Computed values

substitutional Ru impurity at a lattice site 1.2 Å beneath the (110) surface of Rh / r2SCAN+rVV10 on rescaled rev-vdW-DF2 geometries (remark: the same calculation in rev-vdW-DF2 missed its lab check on pure metals) / substitution energy (Ru taken from solid Ru, Rh returned to solid Rh) 0.02 eV / segregation energy (from the like site 5.2 Å deep, negative if this site is favored) -0.01 eV
Cl in place of one Pd atom 4.5 Å below the Pd(111) surface / RPBE on rescaled rev-vdW-DF2 geometries (remark: the same calculation in rev-vdW-DF2 missed its lab check on pure metals) / substitution energy (Cl taken from gaseous HCl minus ½ H2, Pd returned to solid Pd) 2.55 eV
Si-terminated CoSi₂(111) surface with one Si atom at 6.1 Å depth replaced by B / BEEF-vdW on rescaled rev-vdW-DF2 geometries (remark: the same calculation in rev-vdW-DF2 missed its lab check on pure metals; the thin clean slab is slightly more stable with its upper planes slid; a whole plane shifted sideways, so it may depend on the slab's size) / substitution energy (B taken from gaseous BH3 minus 3/2 H2, Si returned to solid Si) 0.56 eV
Nb_Si in TiSi₂(111) (C54 phase, Si termination, depth 3.1 Å), a < b < c setting / RPBE on rescaled rev-vdW-DF2 geometries (remark: the same calculation in rev-vdW-DF2 missed its lab check on pure metals; the clean surface is partly reconstructed) / substitution energy (Nb taken from solid Nb, Si returned to solid Si) 0.84 eV / segregation energy (from the like site 4.4 Å deep, negative if this site is favored) -0.56 eV